MACE-MPA-0 (machine-learned potential) gives PbTiGeO5 in C2/c a frequency of the lowest Γ-point optical mode (negative values denote imaginary frequencies) of -130.0 cm-1.
HSE06 gives Y4Si5Ge3 in No. 5 a calculated bandgap of 0.0 eV.
r2SCAN+SOC gives WCr2PtP in No. 123 a density of states N(E) averaged over approximately EF ± 0.4 eV of 0.958 states/eV per atom, a largest local spin magnetic moment μ_spin of 2.967 μB and a maximum magnitude of the site-projected orbital moment of 0.014 μB.
HSE06 gives Mg3Sn3Se2Te4 in No. 12 (+1% uniaxial strain along [001]) a calculated lowest direct bandgap of 0.826 eV.
PET-OMat-S (machine-learned potential) predicts that Co2CuIn2 in No. 139 has an atomic volume of 15 Å³ per atom.
SevenNet-l3i5 (machine-learned potential) predicts that V4CrCN4 in No. 107 has a formation enthalpy of -0.8 eV/atom.
HSE06 gives Ba3ZnP2O in No. 123 a density of 4.213 g/cc, an average nearest-neighbor distance of 2.485 angstrom, a lattice parameter along the a axis of 4.575 angstrom, a c lattice constant of 10.45 angstrom and a P-site bond distance averaged over the first neighbor shell of 2.207 angstrom.
HSE06 gives MgSnSe2 in No. 129 a reflectance (589 nm) of 48.03 %, a real part of the complex refractive index at 589 nm of 4.315, a real part of the complex refractive index at 193 nm of 1.583 and an extinction coefficient κ (λ = 193 nm) of 1.750.
GW (G0W0 from HSE06) gives PtSi2O4 in No. 14 a strong-absorption onset (α = 10 μm⁻¹) of 4.566 eV, a reflectance (589 nm) of 14.22 %, a real part of the complex refractive index at 589 nm of 2.211, an extinction coefficient κ (λ = 589 nm) of 0.000, a real part of the complex refractive index at 193 nm of 2.474 and an extinction coefficient κ (λ = 193 nm) of 0.569.
rSCAN predicts that TiCu2Ga in No. 225 has a calculated bandgap of 0.0 eV.
r2SCAN predicts that Sr3Mg2Ag2Sb4 in P-3m1 (on the lattice of Sr3Mg2Ag2As4) has a bulk modulus K of 88 GPa.
LDA gives LaRuMnSi2 in No. 119 (remark: doubtful; without LO-TO splitting) a highest-frequency Γ mode without LO–TO splitting of 403 cm-1.
PBEsol gives GdSn3 in P4/mmm (-0.5% uniaxial strain along [110]) a density of states N(E) averaged over approximately EF ± 0.4 eV of 0.861 states/eV per atom, a largest local spin magnetic moment μ_spin of 6.955 μB, an elastic strain energy of 0.097 meV/atom and a stress along the uniaxial loading direction (positive for tension) of -0.337 GPa.
r2SCAN gives MgIr2S6 in No. 65 a density of 5.918 g/cc, an average nearest-neighbor distance of 2.348 angstrom, a lattice parameter along the a axis of 7.735 angstrom, a cell parameter along the b axis of 7.853 angstrom, a c lattice constant of 11.11 angstrom and an average S-site bond length (3 nearest neighbors) of 2.388 angstrom.
r2SCAN predicts that Pd3Al in No. 139 has an atomic volume of 15 Å³ per atom.
SG4 gives Ba4Bi2S in No. 139 (at 3 GPa) an electron effective mass m* of 0.31 mₑ.
PBEsol predicts that ScCu5Sb in No. 123 has a calculated bandgap of 0.0 eV.
PBEsol predicts that Pb4SnSe5 in No. 166 (at 1.5 GPa) has an atomic volume of 27 Å³ per atom.
TM gives ScNbMnFe in No. 215 a calculated bandgap of 0.0 eV.
PBEsol predicts that Ba3As2S8 in No. 164 (remark: without LO-TO splitting) has a highest-frequency Γ mode without LO–TO splitting of 450 cm-1.
r2SCAN gives cubic CsPbCl3 in No. 221 (-0.5% biaxial strain in the (001) plane) a calculated lowest direct bandgap of 2.386 eV.
LAK predicts that HfZr2Ag in P4/mmm (+2% biaxial strain in the (110) plane) has a density of states N(E) averaged over approximately EF ± 0.2 eV of 0.782 states/eV per atom and an average Fermi velocity of 2.689 10⁵ m/s.
r2SCAN gives Hf6Si2BC in No. 12 a formation enthalpy of -0.8 eV/atom.
r2SCAN+D3(BJ) predicts that Pt5Se9Te in No. 8 (-2.4% uniaxial strain along [001]) has a longest Pt–neighbour distance in the first coordination sphere of 2.642 angstrom and a strain averaged over the two transverse directions of 0.983 %.